Compound & Case & Method & Remark & Result \\
\hline
amorphous In-Ga-Zn oxide (In:Ga:Zn = 1:1:2) & O atom (bonded to 1 In, 2 Ga and 1 Zn; to 2 Ga and 1 Zn without the defect; 2.90 Å from the defect) at interstitial H (charge +1; as a hydroxyl; nearest metals Zn at 2.4 Å, Zn at 2.4 Å, Zn at 2.5 Å, In at 2.7 Å and Zn at 2.8 Å) & r2SCAN & not checked against measurements; a learned potential made the glass; includes a lasting rearrangement of the glass; without the cell's charged background, about 0.2 eV higher per unit of positive charge; with the core hole its sign may differ & initial-state O 1s binding-energy shift (relative to its element's mean in the defect-free film) 0.16 eV; initial-state O 1s binding-energy shift (relative to the same atom without the defect) 0.22 eV \\
amorphous ternary oxide containing gallium and zinc in a mole ratio of 1 to 5 & O atom (bonded to 4 Zn; 3.07 Å from the defect) (the higher in shift of 2 such) at interstitial H (charge -1; as H on metal; nearest metals Zn at 1.6 Å, Zn at 1.7 Å, Zn at 2.8 Å, Zn at 3.1 Å and Zn at 3.2 Å) & r2SCAN & not checked against measurements; a learned potential made the glass; usually not the lowest form at this charge; includes a lasting rearrangement of the glass; without the cell's charged background, about 0.2 eV higher per unit of positive charge; with the core hole its sign may differ & initial-state O 1s binding-energy shift (relative to its element's mean in the defect-free film) -0.04 eV; initial-state O 1s binding-energy shift (relative to the same atom without the defect) 0.06 eV \\
amorphous Ga-Zn oxide (Ga:Zn = 2:1) & O atom (bonded to 2 Ga and 1 Zn; 2.20 Å from the defect) at interstitial H (charge -1; as a hydroxyl; nearest metals Ga at 2.4 Å, Zn at 2.7 Å, Ga at 2.7 Å, Ga at 3.0 Å and Zn at 3.1 Å) & r2SCAN & not checked against measurements; a learned potential made the glass; metals trap two of the electrons; without the cell's charged background, about 0.2 eV higher per unit of positive charge; with the core hole its sign may differ & initial-state O 1s binding-energy shift (relative to its element's mean in the defect-free film) 0.51 eV; initial-state O 1s binding-energy shift (relative to the same atom without the defect) 0.40 eV \\
a-In–Ga–Zn–O with cation ratio In:Ga:Zn = 2:1:2 & O atom (bonded to 2 In and 1 Ga; to 2 In, 1 Ga and 1 Zn without the defect; 3.37 Å from the defect) at interstitial H (charge -1; as H on metal; nearest metals In at 1.8 Å, In at 2.2 Å, Ga at 2.7 Å, Zn at 2.8 Å and Ga at 2.9 Å) & r2SCAN & not checked against measurements; a learned potential made the glass; usually not the lowest form at this charge; without the cell's charged background, about 0.2 eV higher per unit of positive charge; with the core hole its sign may differ & initial-state O 1s binding-energy shift (relative to its element's mean in the defect-free film) -0.75 eV; initial-state O 1s binding-energy shift (relative to the same atom without the defect) -0.11 eV \\
amorphous ternary oxide containing indium and gallium in a mole ratio of 1 to 1 & O atom (bonded to 2 In and 1 Ga; 3.88 Å from the defect) at an O vacancy holding two H (charge +2; as one H on metal and a hydroxyl; the missing O was bonded to 2 In and 2 Ga; nearest metals Ga at 2.0 Å, In at 2.3 Å, Ga at 2.3 Å, In at 3.0 Å and In at 3.3 Å) & r2SCAN & not checked against measurements; a learned potential made the glass; without the cell's charged background, about 0.2 eV higher per unit of positive charge; with the core hole its sign may differ & initial-state O 1s binding-energy shift (relative to its element's mean in the defect-free film) -0.83 eV; initial-state O 1s binding-energy shift (relative to the same atom without the defect) 0.01 eV \\
amorphous ternary oxide containing indium and gallium in a mole ratio of 1 to 2 & O atom (bonded to 2 In and 2 Ga; 2.71 Å from the defect) at interstitial H (charge +1; as a hydroxyl; nearest metals Ga at 2.4 Å, Ga at 2.4 Å, Ga at 3.0 Å, Ga at 3.1 Å and In at 3.4 Å) & r2SCAN & not checked against measurements; a learned potential made the glass; without the cell's charged background, about 0.2 eV higher per unit of positive charge; with the core hole its sign may differ & initial-state O 1s binding-energy shift (relative to its element's mean in the defect-free film) 0.24 eV; initial-state O 1s binding-energy shift (relative to the same atom without the defect) 0.20 eV \\
amorphous In-Ga-Zn oxide (In:Ga:Zn = 3:2:1) & O atom (bonded to 2 In and 1 Ga; 2.63 Å from the defect) at an O vacancy (charge +2; the missing O was bonded to 4 In; nearest metals In at 2.3 Å, In at 2.4 Å, In at 2.6 Å, In at 2.7 Å and Ga at 3.3 Å) & r2SCAN & not checked against measurements; a learned potential made the glass; the structure isn't a minimum in HSE06; without the cell's charged background, about 0.2 eV higher per unit of positive charge; with the core hole its sign may differ & initial-state O 1s binding-energy shift (relative to its element's mean in the defect-free film) 0.68 eV; initial-state O 1s binding-energy shift (relative to the same atom without the defect) 0.33 eV \\
a-In–Ga–Zn–O with cation ratio In:Ga:Zn = 10:1:1 & O atom (bonded to 3 In and 1 Zn; 3.96 Å from the defect) at an O vacancy with one H 2.1 Å away (charge -1; as H on metal; the missing O was bonded to 3 In and 1 Zn; the metals nearest to the vacant site are In at 1.6 Å, In at 1.8 Å, Zn at 2.4 Å, In at 2.8 Å and In at 3.5 Å) & r2SCAN & not checked against measurements; a learned potential made the glass; it may ionize in a larger cell; metals trap two of the electrons, and in HSE06 such forms are almost never as stable as charge +1; without the cell's charged background, about 0.2 eV higher per unit of positive charge; with the core hole its sign may differ & initial-state O 1s binding-energy shift (relative to its element's mean in the defect-free film) 0.30 eV; initial-state O 1s binding-energy shift (relative to the same atom without the defect) 0.12 eV \\
a-In–Ga–Zn–O with cation ratio In:Ga:Zn = 1:4:1 & O atom (bonded to 1 In, 1 Ga and 1 Zn; 3.66 Å from the defect) at an O vacancy (charge +2; the missing O was bonded to 1 Ga and 2 Zn; nearest metals Ga at 2.2 Å, Zn at 2.4 Å, Zn at 2.6 Å, Ga at 3.2 Å and Ga at 3.5 Å) & r2SCAN & not checked against measurements; a learned potential made the glass; includes a lasting rearrangement of the glass; without the cell's charged background, about 0.2 eV higher per unit of positive charge; with the core hole its sign may differ & initial-state O 1s binding-energy shift (relative to its element's mean in the defect-free film) 0.05 eV; initial-state O 1s binding-energy shift (relative to the same atom without the defect) -0.13 eV \\
a-In–Ga–Zn–O with cation ratio In:Ga:Zn = 3:1:1 & O atom (bonded to 2 In and 1 Ga; 2.93 Å from the defect) at interstitial H (charge -1; as H on metal; nearest metals Zn at 1.6 Å, Ga at 1.8 Å, In at 3.1 Å, In at 3.3 Å and In at 3.3 Å) & r2SCAN & not checked against measurements; a learned potential made the glass; usually not the lowest form at this charge; without the cell's charged background, about 0.2 eV higher per unit of positive charge; with the core hole its sign may differ & initial-state O 1s binding-energy shift (relative to its element's mean in the defect-free film) 0.14 eV; initial-state O 1s binding-energy shift (relative to the same atom without the defect) -0.08 eV \\
amorphous Ga-Zn oxide (Ga:Zn = 1:2) & O atom (bonded to 4 Zn; 2.70 Å from the defect) at an O vacancy holding one H (charge +1; as H on metal; the missing O was bonded to 1 Ga and 3 Zn; nearest metals Zn at 1.7 Å, Zn at 2.3 Å, Zn at 2.5 Å, Zn at 2.6 Å and Ga at 3.3 Å) & r2SCAN & not checked against measurements; a learned potential made the glass; includes a lasting rearrangement of the glass; without the cell's charged background, about 0.2 eV higher per unit of positive charge; with the core hole its sign may differ & initial-state O 1s binding-energy shift (relative to its element's mean in the defect-free film) -0.21 eV; initial-state O 1s binding-energy shift (relative to the same atom without the defect) 0.14 eV \\
amorphous ternary oxide containing indium and gallium in a mole ratio of 2 to 1 & O atom (bonded to 3 In and 1 Ga; to 3 In without the defect; 3.81 Å from the defect) at an O vacancy (charge +2; the missing O was bonded to 3 In and 1 Ga; nearest metals In at 2.4 Å, Ga at 2.5 Å, In at 2.5 Å, In at 2.6 Å and Ga at 3.3 Å) & r2SCAN & not checked against measurements; a learned potential made the glass; includes a lasting rearrangement of the glass; without the cell's charged background, about 0.2 eV higher per unit of positive charge; with the core hole its sign may differ & initial-state O 1s binding-energy shift (relative to its element's mean in the defect-free film) -0.10 eV; initial-state O 1s binding-energy shift (relative to the same atom without the defect) 0.36 eV \\
low-density a-InGaZnO₄ model with ρ = 4.75 g·cm⁻³ & O atom (neighbours Ga at 2.01 Å (which has 4 O), Zn at 2.05 Å (4 O), Zn at 2.06 Å (4 O), In at 2.23 Å (6 O); 2.28 Å from the defect) at an O vacancy (charge +2; the missing O was bonded to 2 Ga and 2 Zn; nearest metals Ga at 1.7 Å, Zn at 2.1 Å, Ga at 2.5 Å, Zn at 2.7 Å and Ga at 3.1 Å) & r2SCAN & not checked against measurements; a learned potential made the glass; includes a lasting rearrangement of the glass; without the cell's charged background, about 0.2 eV higher per unit of positive charge; with the core hole its sign may differ & initial-state O 1s binding-energy shift (relative to its element's mean in the defect-free film) 0.81 eV; initial-state O 1s binding-energy shift (relative to the same atom without the defect) 1.43 eV \\
amorphous ternary oxide containing gallium and zinc in a mole ratio of 1 to 1 & O atom (of a hydroxyl; neighbours Ga at 1.93 Å (which has 5 O), Zn at 2.02 Å (5 O), Zn at 2.14 Å (4 O); H at 0.983 Å; 0.98 Å from the defect) at interstitial H (charge +1; as a hydroxyl; nearest metals Zn at 2.3 Å, Ga at 2.6 Å, Ga at 2.6 Å, Zn at 2.6 Å and Zn at 2.7 Å) & r2SCAN & not checked against measurements; a learned potential made the glass; without the cell's charged background, about 0.2 eV higher per unit of positive charge; with the core hole its sign may differ & initial-state O 1s binding-energy shift (relative to its element's mean in the defect-free film) 0.63 eV; initial-state O 1s binding-energy shift (relative to the same atom without the defect) 1.08 eV \\
a-In–Ga–Zn–O with cation ratio In:Ga:Zn = 5:1:6 & O atom (bonded to 2 In and 2 Zn; 3.03 Å from the defect) at an O vacancy (charge 0; the missing O was bonded to 4 Zn; nearest metals Zn at 1.6 Å, Zn at 1.6 Å, Zn at 1.7 Å, Zn at 2.1 Å and Ga at 3.5 Å) & r2SCAN & not checked against measurements; a learned potential made the glass; with the core hole its sign may differ & initial-state O 1s binding-energy shift (relative to its element's mean in the defect-free film) 0.04 eV; initial-state O 1s binding-energy shift (relative to the same atom without the defect) -0.11 eV \\
a-In–Ga–Zn–O with cation ratio In:Ga:Zn = 1:2:1 & O atom (bonded to 1 In, 2 Ga and 1 Zn; 2.98 Å from the defect) at interstitial H (charge -1; as H on metal; nearest metals Ga at 1.5 Å, Zn at 2.3 Å, Ga at 3.1 Å, Ga at 3.2 Å and Ga at 3.2 Å) & r2SCAN & not checked against measurements; a learned potential made the glass; usually not the lowest form at this charge; without the cell's charged background, about 0.2 eV higher per unit of positive charge; with the core hole its sign may differ & initial-state O 1s binding-energy shift (relative to its element's mean in the defect-free film) -0.31 eV; initial-state O 1s binding-energy shift (relative to the same atom without the defect) -0.13 eV \\
a-In–Ga–Zn–O with cation ratio In:Ga:Zn = 4:1:1 & O atom (bonded to 2 In and 1 Ga; 1.74 Å from the defect) at interstitial H (charge +1; as a hydroxyl; nearest metals Ga at 2.7 Å, Ga at 2.7 Å, In at 2.8 Å, In at 2.8 Å and In at 3.0 Å) & r2SCAN & not checked against measurements; a learned potential made the glass; without the cell's charged background, about 0.2 eV higher per unit of positive charge; with the core hole its sign may differ & initial-state O 1s binding-energy shift (relative to its element's mean in the defect-free film) 0.23 eV; initial-state O 1s binding-energy shift (relative to the same atom without the defect) 0.39 eV \\
amorphous In-Ga-Zn oxide (In:Ga:Zn = 2:1:3) & O atom (bonded to 2 In and 1 Zn; 3.27 Å from the defect) at an O vacancy holding one H (charge +1; as H on metal; the missing O was bonded to 4 In; nearest metals In at 2.1 Å, In at 2.2 Å, In at 2.4 Å, In at 2.7 Å and Zn at 3.0 Å) & r2SCAN & not checked against measurements; a learned potential made the glass; without the cell's charged background, about 0.2 eV higher per unit of positive charge; with the core hole its sign may differ & initial-state O 1s binding-energy shift (relative to its element's mean in the defect-free film) -0.44 eV; initial-state O 1s binding-energy shift (relative to the same atom without the defect) 0.09 eV \\
amorphous ternary oxide containing indium and zinc in a mole ratio of 2 to 1 & O atom (bonded to 2 In and 1 Zn; 3.94 Å from the defect) at interstitial H (charge +1; as a hydroxyl; nearest metals In at 2.7 Å, In at 2.8 Å, Zn at 2.8 Å, In at 2.9 Å and In at 3.1 Å) & r2SCAN & not checked against measurements; a learned potential made the glass; without the cell's charged background, about 0.2 eV higher per unit of positive charge; with the core hole its sign may differ & initial-state O 1s binding-energy shift (relative to its element's mean in the defect-free film) -0.05 eV; initial-state O 1s binding-energy shift (relative to the same atom without the defect) -0.07 eV \\
amorphous ternary oxide containing indium and gallium in a mole ratio of 1 to 5 & O atom (bonded to 2 Ga; 2.94 Å from the defect) at an O vacancy (charge 0; the missing O was bonded to 1 In and 2 Ga; nearest metals Ga at 1.3 Å, Ga at 1.4 Å, In at 2.6 Å, Ga at 3.3 Å and In at 3.7 Å) & r2SCAN & not checked against measurements; a learned potential made the glass; with the core hole its sign may differ & initial-state O 1s binding-energy shift (relative to its element's mean in the defect-free film) -0.51 eV; initial-state O 1s binding-energy shift (relative to the same atom without the defect) -0.15 eV \\
amorphous ternary oxide containing indium and zinc in a mole ratio of 1 to 5 & O atom (bonded to 4 Zn; 2.76 Å from the defect) at an O vacancy with one H 4.0 Å away (charge -1; as H on metal; the missing O was bonded to 4 Zn; the metals nearest to the vacant site are In at 1.9 Å, Zn at 2.0 Å, Zn at 2.0 Å, Zn at 2.0 Å and In at 3.2 Å) & r2SCAN & not checked against measurements; a learned potential made the glass; it may ionize in a larger cell; metals trap two of the electrons, and in HSE06 such forms are almost never as stable as charge +1; without the cell's charged background, about 0.2 eV higher per unit of positive charge; with the core hole its sign may differ & initial-state O 1s binding-energy shift (relative to its element's mean in the defect-free film) 0.39 eV; initial-state O 1s binding-energy shift (relative to the same atom without the defect) 0.31 eV \\
a-In–Ga–Zn–O with cation ratio In:Ga:Zn = 1:3:2 & O atom (bonded to 1 In, 1 Ga and 2 Zn; 2.77 Å from the defect) at an O vacancy holding one H (charge +1; as H on metal; the missing O was bonded to 3 Ga; nearest metals Ga at 1.8 Å, Ga at 1.8 Å, Ga at 3.3 Å, Ga at 3.4 Å and Ga at 3.4 Å) & r2SCAN & not checked against measurements; a learned potential made the glass; without the cell's charged background, about 0.2 eV higher per unit of positive charge; with the core hole its sign may differ & initial-state O 1s binding-energy shift (relative to its element's mean in the defect-free film) 0.64 eV; initial-state O 1s binding-energy shift (relative to the same atom without the defect) 0.15 eV \\
amorphous Ga2O3 & O atom (neighbours Ga at 1.81 Å (which has 4 O), Ga at 1.86 Å (5 O), Ga at 2.15 Å (5 O)), defect-free, quenched sample 6 & r2SCAN & not checked against measurements; a learned potential made the glass & initial-state O 1s binding-energy shift (relative to its element's mean in the defect-free film) -0.55 eV \\
amorphous ternary oxide containing indium and zinc in a mole ratio of 1 to 1 & O atom (bonded to 3 In and 1 Zn; 2.71 Å from the defect) at an O vacancy holding two H (charge +2; as one H on metal and a hydroxyl; the missing O was bonded to 3 In; nearest metals In at 1.9 Å, In at 2.3 Å, In at 2.7 Å, Zn at 3.3 Å and Zn at 3.4 Å) & r2SCAN & not checked against measurements; a learned potential made the glass; includes a lasting rearrangement of the glass; without the cell's charged background, about 0.2 eV higher per unit of positive charge; with the core hole its sign may differ & initial-state O 1s binding-energy shift (relative to its element's mean in the defect-free film) 0.43 eV; initial-state O 1s binding-energy shift (relative to the same atom without the defect) 0.29 eV \\